Calculated properties

titanium tritelluride (TiTe3) [P2_1/m, No. 11], (101) facet; r2SCAN+rVV10; surface energy γ 0.26 J/m2
Zr2NbSi2 (210) surface [P4/mbm, No. 127]; r2SCAN; surface energy γ 2.50 J/m2
B1 zirconium monocarbide; r2SCAN; r2SCAN-calculated λ × mean-squared phonon energy 474 meV²; logarithmic average phonon frequency ω_log in r2SCAN 40.9 meV
NaBeSb [P6_3/mmc, No. 194], temperature: 900, bands: hse06, carriers: electrons, doping: 19; strained cells' stresses (r2SCAN+rVV10); longitudinal modulus used as AMSET input 76 GPa
Al6IrO12 [R-3, No. 148], temperature: 300; Boltzmann equation in the hybrid HSE06; average fractional linewidth Γ/ω at T = 300 K from the HSE06 phonon BTE 1.85 %; ratio of coherences' conductivity κ_C to total lattice thermal conductivity at 300 K (Boltzmann equation, HSE06) 10.05 %
Zr2NiAl3 [R-3m, No. 166]; PBEsol; ρ 5.48 g/cm^3; energy relative to competing phases 18 meV atom⁻¹; density of states at the Fermi energy 1.02 per eV per atom
ZrNi4P2 [P4_2/mnm, No. 136]; phonons alone in r2SCAN, at 300 K; electron MFP at 300 K (r²SCAN, incl. SOC correction if any) 3.2 nm; phonon-limited electrical resistivity at 300 K (r2SCAN, including any spin-orbit correction) 42.97 μΩ-cm
Bi4MgO9 [P2/c, No. 13], temperature: 300; Boltzmann equation in PET-MAD, on a structure that the potential relaxed and DFT didn't; average lattice thermal conductivity at 300 K from the Boltzmann transport equation with a machine-learned potential 1.09 W/m·K; largest eigenvalue of the κ_l tensor at 300 K (MLIP + BTE) 1.25 W/m·K; lowest directional lattice thermal conductivity at 300 K from the Boltzmann transport equation with a machine-learning interatomic potential 0.88 W/m·K; κ_ph anisotropy ratio (max/min, 300 K, MLFF + BTE) 1.42; isotropic average of κ_l at 300 K in the absence of isotopic disorder (MLFF-based Boltzmann transport calculation) 1.09 W/m·K; average phonon broadening relative to mode frequency at 300 K from the BTE with a machine-learning force field 6.32 %
BaGe2O5 [Cmce]; BSE on r2SCAN; linear dichroism in O K-edge XAS 2.74 Mb; E_CBM − E_peak for the first O K-edge XANES peak (BSE) -0.3 eV
α-strontium metasilicate; HSE06; lattice contribution to the a-axis thermal conductivity at 300 K (HSE06 + BTE) 2.18 W/m·K; κ_lat along the b axis at 300 K from the phonon Boltzmann equation in HSE06 2.07 W/m·K; lattice thermal conductivity along the c axis at 300 K (BTE, HSE06) 2.70 W/m·K; phonon mean-free-path at a normalised accumulated thermal conductivity of 0.5 at 300 K (Peierls–Boltzmann equation, HSE06) 26.3 nm; mean phonon thermal conductivity κ_ph at 300 K for isotopically pure material (Boltzmann transport, HSE06) 2.38 W/m·K; Γ_4ph/Γ_total of heat-carrying modes (300 K, BTE, HSE06) 8.7 %
Tm6Ni2Ge [Immm, No. 71]; r2SCAN, for the best-conducting or the mean polarisation; lowest plasmon energy (best-conducting or mean polarization) 14.23 eV
CdGaSbS [R3m, No. 160]; HSE06; formation energy -0.50 eV atom⁻¹
YCoSn [Pnma], no spin; r2SCAN; formation energy -0.42 eV atom⁻¹
gallium(III) phosphide (GaP); r2SCAN; electronic dielectric permittivity ε_el (r2SCAN meta-GGA) 9.32; vs observed: electronic permittivity = 9.11 (zincblende, 300 K, derived from refractive index data)
α-beryllium sulphate; the Bethe-Salpeter equation (on r2SCAN's bands); lowest singlet exciton binding energy from the Bethe–Salpeter equation 1.958 eV; exciton singlet–triplet splitting 704.8 meV; first bright exciton's oscillator strength in its most strongly absorbed polarisation 1.9 per nm³; total oscillator strength of the first bright excitonic transition 1.24 per nm³; splitting between the lowest singlet and the first non-dark singlet 0.000 meV; energy offset ΔE of the lowest optically bright exciton from the lowest singlet state 404 meV
Y2CrO6 [I-42m, No. 121]; HSE06; computed band-gap energy 3.69 eV